Calculated properties

When the aqueous cleavage of the Ga-N bond of Ga(OH)2(H2O)-NHGa(OH)2(H2O) (a cluster model of GaN) by NH2OH (by its O) (3 further explicit waters, etchant at 1 mol/L, a path on which the metal first binds the new group) is calculated with r2SCAN-D4/SMD//B3LYP-D4 (remark: this method missed its lab check; the metal has fewer neighbors than in many solids, so may react far more easily than its film; the metal may hold too few waters; ωB97M-V's barriers on metals are below measured ones; forms with a further bridge, which can be much lower, were left out), the Gibbs free energy of activation ΔG‡ at 25 °C for the greatest climb from the reactants or any previously reached minimum is 57.7 kJ mol⁻¹ and the lg(k/s⁻¹) per bond from Eyring theory at 25 °C and c(etchant) = 1 mol/L is 2.7. When an O atom (neighbours Ga at 1.88 Å (which has 4 O), In at 2.19 Å (6 O), In at 2.21 Å (5 O), In at 2.43 Å (5 O); 3.59 Å from the defect) at interstitial H (charge -1; as H on metal; nearest metals In at 1.9 Å, In at 2.2 Å, In at 2.5 Å, In at 3.4 Å and In at 3.6 Å) in amorphous InGaZnO_x (In/Ga/Zn molar ratio 10/1/1) is calculated with LAK ΔSCF on r2SCAN geometries (remark: not checked against measurements; a learned potential made the glass; usually not the lowest form at this charge; includes a lasting rearrangement of the glass; without the cell's charged background, about 0.2 eV higher per unit of positive charge), the ΔE$_B$(O 1s) with respect to the pristine-film O average is -0.01 eV. When NiAsSe (space group P2$_1$3) (r2SCAN structure) is calculated with LAK, the Fermi velocity averaged over the Fermi surface is 4.02 ×10⁵ m/s. We ran PBEsol ΔSCF on r2SCAN+rVV10 geometries on a C atom (in C4F5; bonded to 2 F and C, and to Ir of the surface) of reacted hexafluorobutadiene (split into F (on Ir) and C4F5 (on Ir and O)) on p(2×2)-O/Ir(111) (0.25 ML, fcc hollow) (coverage 0.98 per nm²) (remark: its lab check passed, but had no case like this; other products may be lower) and found that its C 1s BE (vs. E$_F$, one-point calibration to experiment) is 287.44 eV. When the etch step (*O)3Si(CH3) + HF(g) + HF(g) → (*O)2SiF(CH3) + *OH + HF(g) (HF breaking the Si-O back bond, with a second HF as the proton's relay) on amorphous SiO2 with 4.1 Si-CH3 per nm² (at the Si that starts bonded to O at 1.62, O at 1.64, O at 1.67 and C at 1.85 Å, whose 1.62 Å bond breaks, 1.45 nm² cell) is calculated with transition-state theory on HSE06-D3(BJ)//r2SCAN+rVV10 with a ωB97M-V cluster correction (remark: r2SCAN+rVV10 missed its lab check on barriers; may include the release of crowding strain; one patch of a glass that a learned potential made; one site of one small amorphous model), the log₁₀[k(25 °C)/s⁻¹] for reaction from the adsorbed complex is -2.4, the log₁₀[k(250 °C)/s⁻¹] for reaction from the adsorbed complex is 3.2 and the log₁₀[k(600 °C)/s⁻¹] for reaction from the adsorbed complex is 6.2. When the reaction Ga(OiPr)3* → Ga vacancy + Ga(OiPr)3(g) at a top Ga atom (originally bonded to 3 F and 2 O) on fluorine-passivated β-Ga$_2$O$_3$(010) with 11.6 fluorine atoms per nm² (1.37 nm² cell) is calculated with r2SCAN+rVV10 (remark: not checked against measurements; a state may be metastable; the surface is metastable, as it has a lower form), the energy to desorb the etch product is 5.67 eV. We ran ωB97M-V/SMD//B3LYP-D4 on HF$_2$⁻-induced splitting of the Si–O bond in the borosilicate glass model Si(OH)$_3$-OB(OH)$_2$ under aqueous conditions (3 further explicit waters, etchant at 1 mol/L, associative path) (remark: this method missed its lab check) and found that its complexation free energy at 25 °C (reactant complex minus separated reactants) is 5.2 kJ mol⁻¹, its ΔG‡(TS1) vs. separated reactants (Si–F formation, 25 °C) is 30.5 kJ mol⁻¹, its free energy of intermediate 1 (adduct) at 25 °C with respect to the separated reactants is 20.0 kJ mol⁻¹, its ΔG‡(TS2, H transfer) measured from the separated reactants at 25 °C is 34.2 kJ mol⁻¹, its Gibbs free energy of the second intermediate (adduct) relative to the separated reactants at 25 °C is 24.5 kJ mol⁻¹ and its ΔG(separated reactants → Si-O cleavage TS3) at 25 °C is 33.6 kJ mol⁻¹. When interstitial Cu (Cu$_{\mathrm{i}}$) diffusion in Ti$_2$N (titanium nitride) (space group P4$_2$/mnm) is calculated with RPBE on r2SCAN geometries (remark: not checked against measurements), the energy barrier for migration parallel to [001] is 0.31 eV, the barrier to long-range 3D migration is 2.54 eV and the solution energy at the highest saddle point, relative to bulk Cu is 3.63 eV. We ran optB88-vdW//rev-vdW-DF2 on MoCl$_5$ (molybdenum chloride) (space group P$\bar{1}$) (remark: has imaginary modes; open d shells are described poorly without a U; on a k-mesh that can miss the band edges) and found that its calculated electronic band gap is 0.00 eV. When an O atom (bonded to 3 In at 2.11 to 2.16 Å) in amorphous In-Ga-Zn oxide (In:Ga:Zn = 5:1:3) (defect-free, quenched sample 1) is calculated with r²SCAN (remark: such values missed their lab check; a learned potential made the glass), the ¹⁷O C_Q is 2.27 MHz and the asymmetry η$_Q$ of the quadrupole coupling tensor is 0.05. We ran HSE06 on r2SCAN+rVV10 geometries on non-polar orthorhombic (Pbcn) HfO2 with Si on 6.25% of the cation sites and uncompensated vacancies on 1.56% of the O sites (stress-free, one quasi-random Hf30Si2O63 cell) (remark: not checked against measurements) and found that its E − E_Pca2_1 is 5.7 meV per formula unit. When gaseous SnH3(SiMe3) (name: trihydrido(trimethylsilyl)tin) is calculated with B2GP-PLYP-D3(BJ)//ωB97X-D3(BJ) (remark: not checked against measurements; the ion is at best metastable), the EA_ad is -0.47 eV and the VDE of the anion is 0.80 eV. When gaseous Te(OH)(OEt) (name: ethoxo(hydroxo)tellurium) is calculated with ωB97M-V//ωB97X-D3(BJ), the tellurium 5p content of the orbital containing the added electron in the relaxed negative ion is 90 %, the oxygen 2p content of the orbital containing the added electron in the relaxed negative ion is 8 % and the r$_{rms}$ (added-electron orbital, anion at its optimized geometry) is 1.7 Å. We ran r²SCAN on S on N's site next to a vacancy of N in beta-Si3N4 (space group P63/m) (in the lowest form on its migration path) (remark: a rival form or path lies close; not checked against measurements) and found that its relaxation volume of the defect with charge +2, electron chemical potential at the VBM is 10.1 Å^3 and its relaxation volume ΔV$_{rel}$ of the +2 charge state, Fermi energy at the conduction band edge is 14.7 Å^3. We ran a collision-limit estimate on ωB97M-V//PBE0-D3(BJ) on the gas-phase reaction ZrMe(OMe)3 → Zr(OMe)3 + Me (remark: not checked against measurements) and found that its common logarithm of an upper bound on the high-pressure-limit rate constant in s⁻¹ at 200 °C is -14.5, its common logarithm of an upper bound on the high-pressure-limit rate constant in s⁻¹ at 300 °C is -8.7 and its common logarithm of an upper bound on the high-pressure-limit rate constant in s⁻¹ at 400 °C is -4.6. When Vac$_{\mathrm{O}}$-Vac$_{\mathrm{O}}$ in cubic Sc$_2$O$_3$ (in its lowest form at each charge) is calculated with HSE (remark: the supercell may bias an open shell's anisotropy; not checked against measurements), the (0/-1) charge transition level above the VBM at -1.5% hydrostatic volume change is 5.296 eV, the (0/-1) charge transition level above the VBM at +1.5% hydrostatic volume change is 5.244 eV, the defect level (0/-1) above E$_v$ with -2% biaxial strain in the (001) plane, in the energetically preferred orientation is 5.229 eV, the defect level (0/-1) above E$_v$ with +2% biaxial strain in the (001) plane, in the energetically preferred orientation is 5.117 eV, the thermodynamic transition level (0/-1) relative to the valence band maximum, uniaxial stress along [110] giving -1% strain, energetically preferred orientation is 5.252 eV and the thermodynamic transition level (0/-1) relative to the valence band maximum, uniaxial stress along [110] giving +1% strain, energetically preferred orientation is 5.234 eV. When Al on Rh's site in RhAl (space group Pm-3m) is calculated with PBEsol + dilute-defect thermodynamics (remark: not checked against measurements), the effective defect formation energy in the stoichiometric compound at low temperature is 3.10 eV. We ran HSE06 (partly with r2SCAN force constants) + T-matrix and Boltzmann transport on Mg on Ge's site in zinc-blende GeSi (space group F-43m) (ordered model, neutral, 2 unpaired electrons, 1e20 defects/cm³) (remark: the same calculation in r2SCAN missed its lab check; leaves out scattering by the defect's spin or reorientation; the change in the bonds probably reaches beyond the atoms calculated; rough, as its electronic state depends on the k-points; the real, disordered material conducts heat much less well) and found that its lattice thermal conductivity at room temperature with a boundary scattering length of 20 nm is 7.68 W m-1 K-1, its lattice thermal conductivity at room temperature with a boundary scattering length of 100 nm is 15.1 W m-1 K-1 and its lattice thermal conductivity at room temperature with a boundary scattering length of 1000 nm is 26.0 W m-1 K-1. We ran optB88-vdW//PBE0-D3(BJ) on the gas-phase reaction Al(N(CH3)2)2Cl → Al(N(CH3)2)(CH3N)Cl + CH3 (remark: not checked against measurements) and found that its molar enthalpy of reaction at 298 K is 348.3 kJ mol⁻¹. We ran HSE on an adatom of F on free-standing monolayer 1T-ZrSe2 (remark: such sites, shapes and spins missed their lab check) and found that its spin magnetic moment per supercell, charge state +1 is 0.0 μ_B, its d(F–Zr) to the nearest neighbour at q = +1 is 1.95 Å, its h_F above the outer atomic plane (q = +1) is 0.76 Å, its atomic charge of F by Bader partitioning, total charge +1 is -0.71 e, its spin magnetic moment per supercell, charge state -1 is 0.0 μ_B and its d(F–Zr) to the nearest neighbour at q = -1 is 1.93 Å. When a free pair of neutral cadmium and tantalum atoms (lowest electronic state found, head-on collision, by centre-of-mass energy) is calculated with scalar-relativistic ωB97M-V (remark: not checked against measurements), the turning-point distance for a collision energy of 300 eV is 0.968 Å, the turning-point distance for a collision energy of 1000 eV is 0.731 Å and the turning-point distance for a collision energy of 3000 eV is 0.538 Å. When the gas-phase dissociation CoCp(CO)(N2) → Co(CO)(N2) + Cp is calculated with ωB97M-V//ωB97X-D3(BJ) (remark: not checked against measurements; a ground state's spin is unsure), the energy required to break the bond at T = 0 K is 2.94 eV. We ran r2SCAN + Landauer transport on substitutional Co on Al sites at the θ-CuAl$_2$ (101)[010] symmetric tilt boundary (4.34 solute atoms per nm²) (remark: this method missed its lab check on pure metals' clean boundaries; a lower structure of the clean boundary exists; what a magnetic solute adds depends strongly on the functional; the functionals differ on the solute's moment; may not be converged) and found that its segregation-induced change in GB specific resistance is 0.284 fΩ m², its specific resistance is 0.953 fΩ m², its electron reflection coefficient R (mean) is 48.2 % and its Landauer–Büttiker conductance per unit area is 0.5060 ×10¹⁵ S/m². When a C atom (bonded to 3 H and C; one of 3 alike) of intact adsorbed tBuNH2 on bare CoSi2(111), ending in a Si-Co-Si trilayer (coverage 0.91 per nm²) is calculated with r2SCAN+rVV10, the C–H bond length is 1.09 Å, the bond length d(C-C) is 1.52 Å and the z coordinate relative to the highest non-hydrogen atom of the slab without adsorbate is 3.2 Å.